First-principles data

- Ruddlesden-Popper Ba$_{2}$ZrS$_{4}$(100) surface, 12.3 Å film: LDA computed min. direct gap 0.968 eV
- ZnSnO$_{3}$ (zinc metastannate) (space group #12), (001) facet, 17.6 Å film: PBE+U electron affinity 6.23 eV
- ZrTi$_{3}$S$_{2}$O$_{6}$ (space group #12): PBE (remark: doubtful: the gap is so narrow that the bands may be inverted) hole effective mass (harmonic mean over directions) 0.383 m_0
- Li$_{4}$GeS$_{3}$O (space group #36): SevenNet-0+D3(BJ) (machine-learned potential) formation energy from the elements -1.34 eV atom⁻¹
- FeCu(110) surface (space group #123), 3.5 Å film: RPBE (remark: doubtful: it includes the strain energy of another functional's geometry) γ$_{surf}$ 1.53 J/m^2
- 2H-WS2 (space group P63/mmc), sheet, 2 layers: LDA cleaving energy 0.34 J/m^2
- TaWCN (space group #8): MACE-MPA-0 (machine-learned potential) bulk modulus B$_{0}$ 361 GPa
- PbCaZrTiO$_{6}$ (space group #82): PBE cell volume per atom 12.9 Å³/atom
- NiAs-type platinum monobismuthide, neutral bismuth interstitial (Bi$_{\mathrm{i}}$), 32-atom cell, Pt-rich: LDA (remark: doubtful) defect formation enthalpy ΔH$_{f}$ 3.83 eV
- Rb$_{2}$B$_{2}$SeS$_{5}$ (space group #4): PET-MAD-S 1.6+D3(BJ) (machine-learned potential) cell volume per atom 23.2 Å³/atom
- CdZn$_{4}$Se$_{3}$Te$_{2}$(11$\bar{2}$0) surface (space group #160), 8.3 Å film: optB88-vdW (remark: doubtful: it includes the strain energy of another functional's geometry) γ$_{surf}$ 0.38 J/m^2
- GaAlO$_{3}$ (space group #2), lead on the aluminum site (Pb$_{\mathrm{Al}}$), 1 in 6: PBE+D3(BJ) (remark: doubtful: it includes the strain energy of another functional's geometry) substitution energy 6.64 eV
- AlSb (space group F-43m), (110) surface, 8.7 Å film: PBEsol γ$_{surf}$ 0.62 J/m^2
- HfZrO4 (space group P21/c): PBE unit-cell edge length a 5.859 Å, unit-cell edge length b 4.880 Å, unit-cell parameter c 5.858 Å, crystallographic density D$_{x}$ 7.172 g cm⁻³, ⟨d$_{NN}$⟩ 2.098 Å, β (conventional cell) 112.7 deg
- GaAs (gallium(III) arsenide) (space group #36), neutral arsenic monovacancy (V$_{\mathrm{As}}$), under +1% of biaxial strain in the (10-10) plane, 32-atom cell: PBEsol+D3 (remark: doubtful) net spin magnetization integrated over the cell 0.122 Bohr magnetons, highest spin moment of any atom 0.010 Bohr magnetons
- GaAlAsP (space group #8): PBEsol cell volume per atom 21.5 Å³/atom